First-principles data

Calculations on V2MgSe4 [C2/m, No. 12] with HSE06+D3 (remark: the magnetic order is undecided) yield a net magnetic moment of 0.6 μB/atom.
Calculations on AlNi2Ba [Cmmm, No. 65] with r2SCAN yield a net magnetic moment of 0.0 μB/atom.